DFT results

a single Re adatom on W(211) by DFT-PBEsol -> distance to the nearest W atom (at the easiest hop's saddle) 2.36 Å, height above the clean surface's outermost atom (at the easiest hop's saddle) 1.07 Å, Bader charge (at the easiest hop's saddle) -0.54 e, magnitude of its Hirshfeld spin moment (at the easiest hop's saddle) 0.00 μB